Simulation summary

A 2D sheet of Bi₂Te₃ (bismuth(III) telluride) [R3̄m, No. 166] (3 monolayers) was studied in PBEsol0, where its EA equals 4.23 eV. As measured, Bi2Te3 (R-3m) has an electron affinity of 5.2 eV.
Within r2SCAN+D4, a sheet of BiSb3Te6 [Pm] (2 layers) is found to have an EA of 4.21 eV.
The (100) surface of GaNO4 [I-4] (6.8 Å film) was studied in DFT-LDA, where its EA equals 4.97 eV.
A 2D sheet of ordered ThSe₀.₅S₂.₅ [Pm, No. 6] (2 monolayers) was studied in r2SCAN+rVV10 (remark: doubtful), where its EA equals 4.53 eV.
A (100)-oriented surface of ordered Ga₀.₅Al₀.₅As [Pmn2₁, No. 31] (4.0 Å slab) was studied in HSE06@PBE, where its EA equals 3.41 eV.
Within DFT (PBE), a (112̄0)-oriented surface of TiGeCSi [P3m1, No. 156] (5.4 Å slab) is found to have an EA of 4.12 eV.
The (001) surface of MgZr2O5 [Cmcm] (15.6 Å film) was studied in HSE06@PBE, where its EA equals 1.26 eV.
A (101̄0)-oriented surface of 2H-carborundum (H-capped slab of thickness 8.0 Å) was studied in DFT (PBEsol), where its EA equals 2.16 eV.
The (100) surface of RbTlO [P4/nmm] (7.6 Å film) was studied in HSE06@PBE, where its EA equals 2.79 eV.
The (11-20) surface of Ga2NAs [R3m] (7.3 Å film) was studied in DFT-LDA, where its EA equals 4.72 eV.
Within PBE0@PBE, a 2D sheet of α-zirconium nitride iodide [Pmmn, No. 59] (1L) is found to have an EA of 3.60 eV.
A 2D sheet of MgCl₂ (magnesium dichloride) [Pmma, No. 51] (3 monolayers) was studied in DFT-LDA, where its EA equals 3.58 eV.
Within DFT (PBEsol), the (010) surface of ScAlN2 [Cm] (10.2 Å film) is found to have an EA of 1.99 eV.
A sheet of Ge2SeTe [Pmc21] (1 layer) was studied in rev-vdW-DF2, where its EA equals 3.69 eV.
A (110)-oriented surface of chalcopyrite silver indium diselenide [I4̄2d, No. 122] (4.3 Å slab) was studied in DFT (PBEsol), where its EA equals 4.04 eV.
Within DFT (PBE), a (112̄0)-oriented surface of ordered Ga₀.₄Al₀.₆As₀.₆Sb₀.₄ [R3m, No. 160] (8.3 Å slab) is found to have an EA of 4.10 eV.
Within DFT (PBEsol), a (001)-oriented surface of Si (elemental silicon) (H-capped slab of thickness 10.9 Å) is found to have an EA of 3.91 eV.
Within DFT (PBE), a (0001)-oriented surface of GaAlO₃ [R3̄, No. 148] (8.8 Å slab) is found to have an EA of 2.84 eV.
Within DFT (PBE), a sheet of SnZnSe2 [R3m] (3 layers) (remark: doubtful) is found to have an EA of 3.98 eV.
A (112̄0)-oriented surface of InScO₃ [P3m1, No. 156] (10.1 Å slab) was studied in DFT (PBEsol), where its EA equals 2.63 eV.
A sheet of monoclinic GaTe [C2/m] (1 layer) was studied in PBE+D3(BJ), where its EA equals 3.53 eV.
A 2D sheet of 1T-tin(IV) selenide [P3̄m1, No. 164] (1L) was studied in DFT-LDA, where its EA equals 5.55 eV. In the lab, SnSe2 (P-3m1) shows an electron affinity of 5.18 eV (n-type).
A (010)-oriented surface of Si₂As₂O [Cmc2₁, No. 36] (12.6 Å slab) was studied in HSE06@PBE, where its EA equals 4.18 eV.
Within PBE0@PBE, a (110)-oriented surface of chalcopyrite-type ZGP (3.8 Å slab) is found to have an EA of 3.79 eV. In the lab, ZnGeP2 (I-42d) shows an electron affinity of 3.58 eV.